Computed values

| compound | space group | case | functional | remark | minimum Co–Co nearest-neighbor distance [Å] | shortest Co–Cu distance [Å] | minimum Cu–Cu nearest-neighbor distance [Å] |
|---|---|---|---|---|---|---|---|
| Cu | No. 225 | random distribution of Co on the Cu sublattice, concentration of 2.9 per 100 lattice sites, magnetic moments initialized parallel | PBEsol | a cell was relaxed with other moments than it ended with | 2.38 | 2.45 | 2.46 |